Relaxed structures from a DFT study of Mn on Ga's site at the As core of the Lomer edge dislocation in GaAs (F-43m)

They can include metastable forms and reference structures, such as a clean host or a free molecule. Learned potentials proposed many of the starting structures, and made any amorphous part.

The defect in the dipole's cell (As280Ga279Mn, net moment 4 μB), relaxed in r2SCAN:
560
Lattice="19.9079 -20.1493 -2.0116 19.9108 20.1493 1.9971 0 0 16.0337" pbc="T T T"
Ga 19.942 -18.003 -0.008
As 22.038 -16.566 -0.009
As 18.064 -16.512 -0.008
Ga 20.44 -12.251 -0.008
Ga 24.432 -12.286 -0.01
Ga 16.546 -12.141 -0.007
Ga 12.629 -11.978 -0.006
As 26.511 -10.888 -0.01
As 18.532 -10.754 -0.007
As 22.454 -10.814 -0.009
As 10.612 -10.673 -0.005
As 14.638 -10.677 -0.007
Ga 8.628 -6.672 -0.003
Ga 12.598 -6.674 -0.006
Ga 16.504 -6.561 -0.007
Ga 20.377 -6.474 -0.008
Ga 24.386 -6.468 -0.011
Ga 28.472 -6.381 -0.012
Ga 32.579 -6.38 -0.011
As 10.616 -5.361 -0.004
As 6.723 -5.223 -0.002
As 14.507 -5.224 -0.005
As 18.363 -5.035 -0.007
As 22.327 -5.026 -0.008
As 26.364 -4.977 -0.011
As 34.689 -4.974 -0.012
As 30.527 -4.859 -0.011
Ga 9.396 -1.237 -0.004
Ga 11.832 -1.238 -0.002
Ga 5.548 -0.822 -0.002
Ga 15.687 -0.82 -0.005
Ga 1.535 -0.742 -0.001
Ga 19.723 -0.73 -0.003
Ga 23.791 -0.686 -0.02
Ga 37.317 -0.698 -0.014
Ga 27.82 -0.643 -0.045
Ga 33.221 -0.618 -0.011
As 19.549 -19.404 1.996
Ga 18.288 -15.096 1.995
Ga 22.255 -15.143 1.995
As 20.326 -13.674 1.995
As 24.345 -13.74 1.994
As 16.473 -13.518 1.997
Ga 18.535 -9.36 1.996
Ga 22.459 -9.367 1.994
Ga 26.503 -9.396 1.994
Ga 10.612 -9.332 1.998
Ga 14.63 -9.332 1.997
As 8.605 -8.014 2.001
As 12.625 -8.017 1.998
As 16.582 -7.931 1.997
As 20.475 -7.899 1.995
As 24.468 -7.93 1.994
As 28.513 -7.879 1.993
Ga 10.611 -4.029 2
Ga 6.84 -3.862 2.002
Ga 14.388 -3.862 1.998
Ga 18.172 -3.619 1.996
Ga 22.153 -3.587 1.995
Ga 26.237 -3.516 1.994
Ga 34.821 -3.518 1.992
Ga 30.507 -3.36 1.993
As 8.789 -2.512 2
As 12.44 -2.514 2.003
As 5.116 -2.214 2.003
As 16.117 -2.213 1.999
As 20.064 -2.145 1.997
As 24.082 -2.11 1.994
As 36.986 -2.117 1.99
As 28.233 -2.018 1.993
As 32.819 -2.024 1.992
Ga 8.181 1.909 2.002
Ga 13.046 1.907 2.001
Ga 4.049 2.098 2.003
Ga 17.179 2.098 1.998
Mn 24.998 2.102 1.997
Ga 21.221 2.185 1.996
Ga 35.91 2.207 1.99
Ga 28.736 2.681 1.993
Ga 32.24 2.688 1.992
As 10.614 3.103 2.001
As 6.237 3.465 2.002
As 14.991 3.462 2.002
As 19.094 3.587 2
As 23.061 3.719 1.997
As 26.68 3.884 1.996
As 34.268 3.934 1.991
As 30.492 4.269 1.992
Ga 8.6 7.715 2.001
Ga 12.632 7.716 2.001
Ga 16.705 7.865 2
Ga 20.691 7.907 1.998
Ga 24.59 8.003 1.995
Ga 28.504 8.168 1.992
As 10.616 9.239 2.001
As 14.627 9.263 2
As 18.679 9.343 1.999
As 22.606 9.397 1.997
As 26.5 9.473 1.995
Ga 24.638 13.586 1.996
Ga 16.758 13.682 1.999
Ga 20.768 13.673 1.998
As 18.819 15.123 1.998
As 22.781 15.112 1.997
Ga 19.946 -18.004 4
As 22.041 -16.566 3.999
As 18.069 -16.512 4
Ga 20.44 -12.251 3.999
Ga 24.432 -12.286 3.998
Ga 16.546 -12.142 4.001
Ga 12.628 -11.98 4
As 26.512 -10.888 3.998
As 18.532 -10.754 4
As 22.454 -10.814 3.998
As 10.611 -10.675 4.001
As 14.637 -10.678 4
Ga 8.628 -6.673 4.004
Ga 12.598 -6.675 4.001
Ga 16.505 -6.561 4.001
Ga 20.377 -6.474 3.998
Ga 24.386 -6.468 3.999
Ga 28.472 -6.381 3.999
Ga 32.579 -6.38 3.997
As 10.617 -5.362 4.004
As 6.723 -5.223 4.006
As 14.507 -5.224 4.003
As 18.363 -5.035 4
As 22.327 -5.026 3.997
As 26.365 -4.977 3.998
As 34.689 -4.974 3.996
As 30.527 -4.859 3.997
Ga 9.396 -1.237 4.004
Ga 11.831 -1.239 4.006
Ga 5.549 -0.822 4.006
Ga 15.686 -0.82 4.002
Ga 1.535 -0.742 4.007
Ga 19.722 -0.73 3.996
Ga 23.79 -0.684 4.007
Ga 37.317 -0.697 3.994
Ga 27.823 -0.644 4.031
Ga 33.221 -0.618 3.994
As 7.747 0.528 4.006
As 13.487 0.525 4.006
As 3.673 0.694 4.007
As 17.568 0.694 4.002
As 21.62 0.756 3.991
As 25.712 0.792 4.025
As 35.423 0.818 3.994
As 29.278 1.334 3.992
As 31.762 1.347 3.995
Ga 10.616 4.631 4.005
Ga 6.401 4.908 4.006
Ga 14.828 4.907 4.005
Ga 18.88 5.01 4.002
Ga 22.817 5.079 3.993
Ga 26.669 5.286 3.968
Ga 34.369 5.306 3.994
Ga 30.516 5.576 3.99
As 8.58 6.21 4.005
As 12.649 6.21 4.005
As 16.789 6.411 4.005
As 20.791 6.501 4.015
As 24.662 6.634 4.003
As 28.504 6.833 3.995
As 32.529 6.835 3.993
Ga 10.617 10.744 4.005
Ga 14.639 10.754 4.005
Ga 18.68 10.785 4.005
Ga 22.605 10.788 4.001
Ga 26.51 10.818 3.998
As 16.672 12.222 4.004
As 24.559 12.218 4
As 12.629 12.271 4.004
As 20.666 12.25 4.002
Ga 22.976 16.524 4.001
Ga 19.006 16.554 4.002
As 21.089 18.002 4
As 19.55 -19.404 6.005
Ga 18.289 -15.096 6.004
Ga 22.256 -15.143 6.003
As 20.327 -13.674 6.003
As 24.346 -13.74 6.002
As 16.475 -13.518 6.005
Ga 18.535 -9.36 6.004
Ga 22.458 -9.369 6.003
Ga 26.503 -9.398 6.002
Ga 10.613 -9.333 6.006
Ga 14.63 -9.333 6.004
As 8.607 -8.014 6.01
As 12.625 -8.017 6.005
As 16.582 -7.932 6.005
As 20.475 -7.9 6.002
As 24.467 -7.932 6.002
As 28.514 -7.882 6.002
Ga 10.611 -4.03 6.008
Ga 6.84 -3.862 6.01
Ga 14.386 -3.864 6.007
Ga 18.169 -3.62 6.002
Ga 22.14 -3.599 6.005
Ga 26.234 -3.526 6.007
Ga 34.823 -3.518 6
Ga 30.526 -3.374 6.009
As 8.789 -2.512 6.008
As 12.44 -2.514 6.012
As 5.116 -2.213 6.011
As 16.114 -2.214 6.007
As 20.06 -2.144 6.002
As 24.068 -2.127 6.006
As 36.987 -2.117 5.998
As 28.249 -2.046 6.018
As 32.823 -2.024 6
Ga 8.182 1.909 6.01
Ga 13.05 1.908 6.009
Ga 4.051 2.098 6.011
Ga 17.188 2.097 6.005
Ga 21.213 2.149 5.998
Ga 25.158 2.172 5.999
Ga 35.919 2.206 5.997
Ga 28.789 2.68 5.99
Ga 32.256 2.683 5.997
As 10.616 3.103 6.009
As 6.239 3.465 6.01
As 14.996 3.462 6.009
As 19.108 3.582 6.005
As 23.091 3.637 5.989
As 26.768 3.935 5.995
As 34.279 3.934 5.999
As 30.523 4.279 5.998
Ga 8.601 7.715 6.009
Ga 12.633 7.715 6.009
Ga 16.706 7.864 6.01
Ga 20.689 7.912 6.015
Ga 24.594 8.008 6.002
Ga 28.503 8.166 5.999
As 10.617 9.239 6.009
As 14.628 9.263 6.009
As 18.678 9.345 6.013
As 22.607 9.398 6.007
As 26.502 9.476 6.004
Ga 24.639 13.586 6.004
Ga 16.759 13.682 6.008
Ga 20.768 13.673 6.007
As 18.819 15.123 6.006
As 22.782 15.112 6.005
Ga 19.946 -18.004 8.009
As 22.041 -16.566 8.008
As 18.07 -16.511 8.008
Ga 20.44 -12.251 8.008
Ga 24.432 -12.287 8.007
Ga 16.546 -12.141 8.009
Ga 12.631 -11.978 8.011
As 26.512 -10.889 8.006
As 18.533 -10.754 8.008
As 22.454 -10.815 8.006
As 10.615 -10.672 8.012
As 14.639 -10.677 8.01
Ga 8.629 -6.672 8.013
Ga 12.597 -6.677 8.01
Ga 16.504 -6.563 8.009
Ga 20.373 -6.478 8.008
Ga 24.383 -6.474 8.007
Ga 28.473 -6.386 8.007
Ga 32.583 -6.386 8.007
As 10.617 -5.361 8.014
As 6.724 -5.222 8.014
As 14.506 -5.226 8.012
As 18.362 -5.035 8.008
As 22.323 -5.032 8.008
As 26.362 -4.984 8.008
As 34.689 -4.974 8.004
As 30.531 -4.868 8.009
Ga 9.396 -1.237 8.013
Ga 11.831 -1.239 8.015
Ga 5.549 -0.822 8.015
Ga 15.683 -0.821 8.011
Ga 1.536 -0.742 8.016
Ga 19.705 -0.741 8.008
Ga 23.743 -0.703 8.007
Ga 37.318 -0.698 8.003
Ga 27.83 -0.627 8.009
Ga 33.225 -0.62 8.003
As 7.747 0.528 8.014
As 13.485 0.525 8.014
As 3.674 0.695 8.016
As 17.563 0.693 8.011
As 21.6 0.746 8.006
As 25.635 0.814 8.021
As 35.425 0.819 8.002
As 29.28 1.347 8.002
As 31.767 1.347 8.003
Ga 10.618 4.631 8.013
Ga 6.402 4.908 8.014
Ga 14.833 4.906 8.013
Ga 18.889 5.004 8.01
Ga 22.858 5.043 7.998
Ga 26.679 5.3 8.001
Ga 34.371 5.306 8.003
Ga 30.524 5.577 8.002
As 8.582 6.209 8.013
As 12.653 6.209 8.013
As 16.797 6.407 8.012
As 20.819 6.473 8.009
As 24.668 6.632 8.007
As 28.515 6.838 8.006
As 32.534 6.838 8.003
Ga 10.618 10.743 8.013
Ga 14.64 10.753 8.013
Ga 18.681 10.786 8.016
Ga 22.607 10.79 8.01
Ga 26.511 10.819 8.008
As 16.673 12.223 8.014
As 24.56 12.219 8.009
As 12.63 12.27 8.012
As 20.667 12.251 8.011
Ga 22.977 16.525 8.009
Ga 19.007 16.555 8.01
As 21.089 18.002 8.009
As 19.55 -19.404 10.013
Ga 18.289 -15.096 10.013
Ga 22.256 -15.143 10.012
As 20.327 -13.674 10.012
As 24.345 -13.74 10.011
As 16.475 -13.518 10.014
Ga 18.533 -9.362 10.013
Ga 22.457 -9.371 10.011
Ga 26.502 -9.4 10.011
Ga 10.612 -9.333 10.017
Ga 14.629 -9.332 10.015
As 8.607 -8.013 10.018
As 12.624 -8.018 10.017
As 16.581 -7.931 10.015
As 20.473 -7.903 10.012
As 24.466 -7.936 10.011
As 28.514 -7.885 10.01
Ga 10.611 -4.03 10.018
Ga 6.84 -3.862 10.019
Ga 14.386 -3.863 10.015
Ga 18.167 -3.623 10.013
Ga 22.138 -3.6 10.011
Ga 26.229 -3.526 10.01
Ga 34.825 -3.519 10.009
Ga 30.526 -3.37 10.01
As 8.789 -2.513 10.017
As 12.44 -2.514 10.02
As 5.116 -2.213 10.019
As 16.114 -2.214 10.016
As 20.057 -2.147 10.013
As 24.066 -2.124 10.011
As 36.987 -2.117 10.007
As 28.232 -2.03 10.01
As 32.824 -2.023 10.009
Ga 8.182 1.909 10.018
Ga 13.05 1.908 10.018
Ga 4.051 2.098 10.02
Ga 17.186 2.096 10.015
Ga 21.204 2.143 10.013
Ga 25.135 2.2 10.012
Ga 35.919 2.206 10.006
Ga 28.79 2.681 10.01
Ga 32.257 2.682 10.009
As 10.617 3.103 10.018
As 6.239 3.465 10.018
As 14.996 3.462 10.018
As 19.105 3.581 10.016
As 23.077 3.639 10.014
As 26.77 3.935 10.011
As 34.28 3.934 10.008
As 30.524 4.28 10.009
Ga 8.602 7.714 10.018
Ga 12.635 7.714 10.017
Ga 16.711 7.861 10.016
Ga 20.704 7.893 10.015
Ga 24.594 8.004 10.012
Ga 28.509 8.17 10.01
As 10.618 9.237 10.017
As 14.632 9.26 10.016
As 18.689 9.333 10.016
As 22.609 9.395 10.014
As 26.503 9.473 10.012
Ga 24.639 13.587 10.012
Ga 16.758 13.684 10.016
Ga 20.769 13.675 10.014
As 18.82 15.123 10.014
As 22.782 15.113 10.013
Ga 19.946 -18.004 12.018
As 22.041 -16.566 12.016
As 18.069 -16.512 12.017
Ga 20.44 -12.251 12.017
Ga 24.432 -12.287 12.016
Ga 16.545 -12.142 12.018
Ga 12.628 -11.98 12.021
As 26.511 -10.889 12.015
As 18.532 -10.754 12.018
As 22.453 -10.815 12.016
As 10.611 -10.676 12.023
As 14.637 -10.678 12.019
Ga 8.628 -6.673 12.022
Ga 12.598 -6.674 12.02
Ga 16.504 -6.561 12.019
Ga 20.373 -6.479 12.016
Ga 24.383 -6.474 12.014
Ga 28.473 -6.387 12.013
Ga 32.583 -6.386 12.011
As 10.616 -5.361 12.022
As 6.723 -5.223 12.023
As 14.507 -5.224 12.021
As 18.362 -5.034 12.019
As 22.323 -5.033 12.014
As 26.362 -4.985 12.012
As 34.69 -4.976 12.013
As 30.531 -4.868 12.01
Ga 9.396 -1.237 12.022
Ga 11.831 -1.238 12.023
Ga 5.549 -0.822 12.024
Ga 15.683 -0.821 12.02
Ga 1.536 -0.742 12.024
Ga 19.705 -0.741 12.019
Ga 23.743 -0.704 12.015
Ga 37.318 -0.698 12.011
Ga 27.83 -0.627 12.012
Ga 33.226 -0.62 12.014
As 7.747 0.528 12.023
As 13.485 0.526 12.023
As 3.673 0.695 12.024
As 17.563 0.693 12.021
As 21.6 0.746 12.02
As 25.635 0.813 12.004
As 35.425 0.819 12.011
As 29.281 1.347 12.017
As 31.767 1.347 12.014
Ga 10.618 4.631 12.022
Ga 6.402 4.908 12.023
Ga 14.833 4.906 12.022
Ga 18.889 5.004 12.022
Ga 22.858 5.043 12.03
Ga 26.679 5.3 12.022
Ga 34.371 5.306 12.013
Ga 30.524 5.577 12.015
As 8.582 6.209 12.022
As 12.653 6.208 12.022
As 16.797 6.407 12.022
As 20.819 6.473 12.022
As 24.668 6.632 12.018
As 28.515 6.838 12.014
As 32.534 6.838 12.012
Ga 10.619 10.74 12.021
Ga 14.642 10.75 12.02
Ga 18.681 10.785 12.016
Ga 22.607 10.789 12.017
Ga 26.511 10.819 12.014
As 16.673 12.222 12.018
As 24.56 12.219 12.016
As 12.632 12.265 12.021
As 20.667 12.25 12.017
Ga 22.977 16.525 12.018
Ga 19.007 16.554 12.019
As 21.089 18.002 12.017
As 19.549 -19.404 14.022
Ga 18.287 -15.096 14.022
Ga 22.255 -15.143 14.021
As 20.325 -13.674 14.021
As 24.344 -13.74 14.02
As 16.473 -13.518 14.023
Ga 18.535 -9.36 14.022
Ga 22.458 -9.369 14.02
Ga 26.502 -9.398 14.019
Ga 10.612 -9.331 14.025
Ga 14.629 -9.332 14.022
As 8.605 -8.014 14.027
As 12.625 -8.016 14.024
As 16.581 -7.931 14.023
As 20.475 -7.899 14.022
As 24.467 -7.932 14.02
As 28.513 -7.881 14.019
Ga 10.611 -4.029 14.025
Ga 6.84 -3.862 14.027
Ga 14.387 -3.862 14.024
Ga 18.17 -3.619 14.024
Ga 22.14 -3.6 14.017
Ga 26.234 -3.526 14.013
Ga 34.824 -3.519 14.017
Ga 30.527 -3.374 14.011
As 8.789 -2.512 14.026
As 12.44 -2.513 14.028
As 5.116 -2.214 14.028
As 16.115 -2.213 14.024
As 20.061 -2.144 14.025
As 24.068 -2.129 14.015
As 36.987 -2.117 14.015
As 28.249 -2.047 14.002
As 32.823 -2.024 14.017
Ga 8.182 1.909 14.027
Ga 13.05 1.908 14.027
Ga 4.051 2.098 14.028
Ga 17.188 2.098 14.025
Ga 21.213 2.149 14.028
Ga 25.157 2.17 14.026
Ga 35.919 2.206 14.016
Ga 28.789 2.679 14.03
Ga 32.256 2.683 14.021
As 10.616 3.103 14.026
As 6.238 3.465 14.027
As 14.996 3.462 14.027
As 19.108 3.582 14.028
As 23.091 3.637 14.039
As 26.768 3.933 14.027
As 34.279 3.934 14.017
As 30.523 4.279 14.02
Ga 8.6 7.714 14.026
Ga 12.633 7.715 14.025
Ga 16.706 7.863 14.024
Ga 20.688 7.912 14.015
Ga 24.594 8.008 14.022
Ga 28.502 8.166 14.021
As 10.617 9.237 14.026
As 14.628 9.262 14.025
As 18.677 9.345 14.019
As 22.606 9.398 14.02
As 26.502 9.476 14.019
Ga 24.639 13.586 14.021
Ga 16.76 13.681 14.023
Ga 20.768 13.673 14.022
As 18.82 15.123 14.022
As 22.782 15.112 14.021
As 7.746 0.528 16.031
As 13.487 0.525 16.032
As 3.673 0.694 16.033
As 17.568 0.694 16.03
As 21.622 0.755 16.035
As 25.711 0.792 16.001
As 35.423 0.817 16.019
As 29.278 1.333 16.027
As 31.762 1.347 16.023
Ga 10.615 4.631 16.03
Ga 6.401 4.908 16.031
Ga 14.827 4.907 16.03
Ga 18.878 5.01 16.03
Ga 22.815 5.079 16.033
Ga 34.368 5.306 16.021
Ga 30.515 5.576 16.027
As 8.58 6.209 16.031
As 12.649 6.21 16.03
As 16.788 6.411 16.029
As 20.79 6.502 16.016
As 24.661 6.633 16.022
As 28.502 6.832 16.025
As 32.529 6.835 16.023
Ga 10.617 10.743 16.03
Ga 14.639 10.753 16.029
Ga 18.68 10.785 16.027
Ga 22.605 10.788 16.026
Ga 26.51 10.818 16.025
As 16.672 12.222 16.028
As 24.559 12.218 16.025
As 12.629 12.27 16.03
As 20.666 12.25 16.026
Ga 22.976 16.524 16.026
Ga 19.007 16.554 16.027
As 21.089 18.002 16.026
Ga 26.666 5.284 16.054
